Calculated properties

Fe2P2O7 in C2/m, Sb substituting for P, 1 in 6 by vdW-DF-cx (remark: doubtful: it includes the strain energy of another functional's geometry) → substitution energy 4.15 eV
monoclinic intermetallic PdIn2 in C2/m, Sn at the In position (11-fold site), 1-in-24 replacement by TM (remark: doubtful: it includes the strain energy of another functional's geometry) → substitution energy -0.24 eV
rhombohedral titanium aluminum carbide (Ti3AlC) in R-3m, Bi at the Ti position, 1-in-21 replacement by DFT (LDA) (remark: doubtful: it includes the strain energy of another functional's geometry) → substitution energy 5.30 eV
tetragonal intermetallic InAl5 in P4/mmm, Ge at the Al position (site 1 of 3), 1-in-20 replacement by DFT-PBEsol → substitution energy 0.17 eV